First-principles data

Formula & System & Method & Remark & Result \\
\hline
amorphous HfO$_{2}$ substrate with 6.7 OH sites per square nanometer bearing the surface-bound WCl$_{4}$ and Cl fragments of a dissociated WCl$_{5}$ molecule & reaction WCl4* + H2 → WHCl3* + HCl, simulation cell cross-section 1.19 nm² & ωB97M-V//r²SCAN+rVV10 & not checked against measurements; one patch of a glass that a learned potential made & activation barrier (from the adsorbed state) 1.43 eV; transition-state energy (relative to the separated reactants) 1.36 eV; reaction energy (from the separated reactants to the adsorbed products) 0.91 eV; reaction energy (from the separated reactants to the separated products) 1.31 eV; desorption energy of the gaseous product 0.39 eV \\
bare TiN(100) & reaction TiI4 → TiI3* + I* at a full inhibitor layer of butanethiol (bound by BuSH → C4H9S* + ½ H2; 5.6 per nm²), 1.78 nm² cell & optB88-vdW//r²SCAN+rVV10 & not checked against measurements; from a constrained structure, not a true saddle; its electronic state is in doubt; the inhibitors move aside, over an unknown barrier; the reference layer relaxed to a lower form & transition-state energy (relative to the separated reactants) 3.06 eV; activation barrier (from the adsorbed state) 3.65 eV; shift of the transition-state energy by the inhibitor (inhibited less uninhibited surface, each at its best site) 6.36 eV \\